DFT results

| Formula | System | Method | Remark | Result |
|---|---|---|---|---|
| silicon-doped germanium (Fd-3m) with a substitutional dopant concentration of 6.8×10²⁰ cm⁻³ (1.56 at.%) | periodic array of neutral dopants, at the undoped r2SCAN lattice, no spin-orbit coupling, conduction band edge taken at L | LAK on r2SCAN geometries | not checked against measurements | E(lowest split CBM level, doped) − E_CBM(undoped) -0.004 eV; spectral weight of the lowest level of the split conduction band edge 91 %; dopant-induced shift of the second-lowest CBM sublevel 0.070 eV; unfolding weight of the second CBM sublevel in order of increasing energy 9 % |
| monoclinic Sr:ZrO2 (space group P21/c) with 6.25% Sr on the cation sublattice, 3.12% compensating vacancies on the O sublattice and sequential dopant filling of adjacent cation layers perpendicular to the polar phase's c axis | stress-free, Zr30Sr2O62 cell | r2SCAN+rVV10 | not checked against measurements | E − E_Pca2_1 -22.3 meV per formula unit |
| an O vacancy with added Cl near the interface of amorphous SiO2 on amorphous InGaZnO4 | 1.2 Å into the amorphous InGaZnO4 from interface 2 | HISS | one site in one model; includes a wider rearrangement of the stack; a lower structure may be missing; not checked against measurements | Cl binding energy with EF at the valence band edge of a-InGaZnO4 (free-atom reference, positive = bound) 0.99 eV; dissociation energy for release of a free Cl atom, EF at midgap of a-InGaZnO4 2.76 eV |
| Te-doped GaN (P63mc, 1.39% of N sites substituted, 6.1×10²⁰ cm⁻³) | periodic array of neutral dopants, at the undoped r2SCAN lattice | DFT-r2SCAN | not checked against measurements | mean linear strain ε_lin if the fixed-cell constraint were released 0.567 %; c-axis lattice strain upon cell relaxation 0.649 %; basal-plane strain upon cell relaxation 0.526 %; linear lattice strain per unit dopant concentration 9.29 Å3; computed band gap change due to dopant-induced lattice strain alone -0.118 eV |
| a-Si3N4 (NH2 areal density = 4.3 nm⁻², NH areal density = 4.3 nm⁻²) | etch step (*N)3Si(NH2) + HF(g) + H2O(g) → (*N)2SiF(NH2) + *NH + H2O(g) (HF breaking the Si-N back bond, with H2O as the proton's relay), at the Si that starts bonded to N at 1.73, N at 1.73, N at 1.79 and N at 1.79 Å, whose 1.79 Å bond breaks, 1.16 nm² cell | r2SCAN+rVV10 | its edge-sharing tetrahedra may be unusually reactive; one patch of a glass that a learned potential made; one site of one small amorphous model; the surface is metastable, as it has a lower form | zero-point vibrational energy (ZPVE) correction to the reaction energy, with reactants and products at infinite separation 0.15 eV |
| amorphous SiBCN with 8% H (modelled as Si28B24N54C8H10) | reaction Si-N + HF → Si-F + H-N of one molecule with one Si-N bond, at one 1.86 Å bond picked for a low transition state, with the attacked Si bonded to 3 N and 1 C, and the leaving N to 3 Si at angles of 107° and 119° to the bond | r2SCAN+rVV10 | this method missed its lab check on reaction energies; the glass is a bond-switching model; this glass's gap and easiest reactions may be those of defects; the attacked bond doesn't fully break | ΔrG at 25 °C and gas partial pressures of 1 bar each -1.68 eV; ΔrG at 400 °C and gas partial pressures of 1 bar each -1.10 eV; ΔrG at 900 °C and gas partial pressures of 1 bar each -0.34 eV |
| decomposition of surface-bound NBN to surface-bound BN and nitrogen adatom on Rh(211) | - | rev-vdW-DF2 | not checked against measurements | reaction energy at infinite separation of the adsorbed species -0.55 eV |
| 4H-SiC | substitutional Fe impurity at the C site (FeC), 4H polytype, quasi-cubic (k) C site, neutral, Fe relaxed off the site, like an interstitial beside a vacancy, averaged over directions | PBEsol (partly with r2SCAN force constants) + T-matrix and Boltzmann transport | the same calculation in r2SCAN missed its lab check; rough, as it's largely extrapolated to long waves; from a small supercell, whose images affect the defect strongly | lattice thermal conductivity at 300 K for a defect concentration of 1 × 10²¹ cm⁻³ 53.6 W/(m·K) |